orthorhombic PrPdGa [Pnma, no. 62]
functional: TASK
electronic DOS in a window of about ±0.4 eV centered on the Fermi energy: 0.999 states/eV per atom
spin polarization ratio near the Fermi energy: 60.10 %
maximum spin magnetic moment on a single atom: 2.003 μ_B

Ba4CuAu2 [C2/m]
functional: r²SCAN
average distance from Au to its 6 nearest neighbors: 3.185 angstrom
average distance from Cu to its 6 nearest neighbors: 3.130 angstrom